Task: estimate the HSEsol result for Sc2InN3(010) in Pmmn (thickness t = 6.8 Å).
Answer: E_vac − E_CBM 2.26 eV

Task: estimate the HSE06 result for LaMnIn5 in P4/mmm.
Answer: electronic DOS in a window of about ±0.4 eV centered on the Fermi energy 0.414 states/eV per atom, spin polarisation near the Fermi level -8.64 % and max. atomic spin moment ms 4.276 μ_B

Q: What does rigid-ion Morse (force field) give for BaSr5TiO8 in Immm (distant dopant pair)?
A: The E_int of the pair (< 0 for attraction) is -0.063 eV.

Q: What does TM give for the (010) surface of Pd4BiAs3 in Imm2 (12.0 Å film)?
A: The workfunction is 5.01 eV.

Q: What does r2SCAN give for the (110) surface of FeSi in Pm-3m (5.8 Å film)?
A: The electronic DOS in a window of about ±0.2 eV centered on the Fermi energy is 0.647 states/eV per atom.

Q: What does v2-sregTM give for a thin film exposing the (110) face of Fe5CoNi4 (film thickness ca. 8 Å, Miller indices {310} in the underlying tetragonal lattice, Pt substitution at the outermost Fe positions)?
A: The electronic DOS in a window of about ±0.2 eV centered on the Fermi energy is 0.816 states/eV per atom, the spin polarisation near the Fermi level is -59.89 % and the max. atomic spin moment ms is 2.948 μ_B.

Q: What does LDA give for Na2LiCoH6(11-20) in P-3m1 (thickness t = 10.0 Å) (remark: doubtful: it includes the strain energy of another functional's geometry)?
A: The specific surface energy is 0.50 J/m^2.

Task: estimate the HSE06 result for a neutral vanadium vacancy defect (site 4 of 5) in V12Ga3Sn in Pmmm (32-atom host supercell).
Answer: electronic DOS in a window of about ±0.4 eV centered on the Fermi energy 0.884 states/eV per atom

Q: What does r2SCAN give for La2SbTe3(100) in P4/nmm (thickness t = 8.8 Å)?
A: The calculated band gap Eg is 0.39 eV.

Task: estimate the rev-vdW-DF2 result for IrGaAl4 in I41/amd.
Answer: electronic DOS in a window of about ±0.4 eV centered on the Fermi energy 0.334 states/eV per atom

Q: What does PBEsol give for Heusler ScPd2Pb(110) (thickness t = 9.3 Å)?
A: The electronic DOS in a window of about ±0.2 eV centered on the Fermi energy is 0.613 states/eV per atom.

Task: estimate the MACE-MPA-0 (machine-learned potential) result for Fe3CoPtNi3 in Fmmm.
Answer: arithmetic mean of the Voigt and Reuss shear moduli 85.10 GPa, Hill Young's modulus EH 223.0 GPa and Poisson's ratio from the Hill-averaged bulk and shear moduli 0.310

Task: estimate the WC result for InSbTe2(10-10) in R-3m (thickness t = 6.4 Å) (remark: doubtful: it includes the strain energy of another functional's geometry).
Answer: specific surface energy 0.41 J/m^2

Q: What does MS0 give for PbSbO2I(110) in P21/m (thickness t = 11.0 Å)?
A: The VBM depth below vacuum is 5.99 eV.

Task: estimate the PBEsol result for W substituting for Sn in rock-salt SnTe (on 1 of 16 sublattice sites) (remark: doubtful: the moment doesn't fit the electron count, so bands are partly filled on this k-mesh).
Answer: total magnetic moment per cell 2.518 μ_B and max. atomic spin moment ms 1.741 μ_B

Q: What does HSE06 give for Fe2Pt3 in Fdd2?
A: The calculated band gap Eg is 0.00 eV.

Task: estimate the HSE06 result for β-Ga2Se3 in Cc.
Answer: calculated band gap Eg 2.14 eV
As measured, it has a band gap of 2.04 eV (β, 77 K, indirect, electroabsorption).

Q: What does SevenNet-0 (machine-learned potential) give for Mg2MnCoNi4N2 in I4/mmm (remark: not the ground state)?
A: The mean atomic volume is 11.4 Å^3/atom.

Task: estimate the LDA result for BaMg5Ga2 in Immm (remark: doubtful: it includes the strain energy of another functional's geometry).
Answer: enthalpy of formation -0.24 eV per atom

Task: estimate the r2SCAN result for the neutral O interstitial in La5SnGe2 in Fmmm (32-atom supercell, elemental reference states).
Answer: formation enthalpy -6.47 eV

Q: What does MACE-MPA-0 (machine-learned potential) give for RhAl4Ge in I41/amd (remark: without LO-TO splitting)?
A: The ω_max(Γ) is 329 cm-1.

Q: What does PBEsol give for TiCoAl in P63/mmc?
A: The lowest Γ-point phonon frequency excluding acoustic modes (imaginary reported as negative) is 54.38 cm-1.

Task: estimate the SCAN result for a neutral Ru vacancy defect in RuFeP4 in P2/m (24-atom supercell, elemental reference states) (remark: doubtful: it includes the strain energy of another functional's geometry).
Answer: formation enthalpy 4.40 eV

Q: What does r2SCAN+rVV10+SOC give for Pb substituting for Pt in TiWCoPt in Pmmm (1 in 8)?
A: The substitution energy is 2.77 eV.